Crystal & Case & Theory & Remark & Result \\
\hline
amorphous HfO2 with 6.7 OH per nm² & reaction Ru(EtCp)2 → Ru(EtCp)* + EtCp* (Ru(EtCp)2 = bis(ethylcyclopentadienyl)ruthenium), 1.19 nm² cell & ωB97M-V//r2SCAN+rVV10 & not checked against measurements; one patch of a glass that a learned potential made & ΔE$_{rxn}$ (separated reactants → adsorbed products) 1.56 eV \\
Nb(110) with 4.9 Cl/nm² on the terrace & etch step *NbO + *Cl → NbOCl(g) (the Nb is an adatom, and takes Cl from the terrace), periodic surface cell, 1.23 nm² in area & RPBE//r2SCAN+rVV10 & not checked against measurements; its electronic state is in doubt; the open-shell product is less sure & reaction energy to the separated products 3.63 eV \\
cyclo[CH$_{2}$CH$_{2}$CHCHCH$_{2}$CHCHCH]* → cyclo[CCH$_{2}$CH$_{2}$CHCHCH$_{2}$CHCH]* + H* on Rh(211) & - & r2SCAN+rVV10//rev-vdW-DF2 & not checked against measurements; the slab's lower magnetic state isn't used & surface reaction energy ΔE, each adsorbate in its own cell -0.32 eV \\
amorphous Si$_{3}$N$_{4}$ film surface with NH$_{2}$ and NH site densities of 4.3 and 4.3 nm⁻², respectively & reaction [C6H4N3]* + MoO2Cl2 → Cl* + [C6H4N3]MoO2Cl at a full inhibitor layer of benzotriazole (bound by benzotriazole + NH2* → C6H4N3* + NH3; 3.4 per nm²), 1.16 nm² of surface per supercell & HSE06-D3(BJ)//r2SCAN+rVV10 & not checked against measurements; its edge-sharing tetrahedra may be unusually reactive; one patch of a glass that a learned potential made; the slab has a lower form & ΔE$_{rxn}$ (separated reactants → adsorbed products) 0.22 eV; reaction energy from the separated reactants to the separated products 0.87 eV \\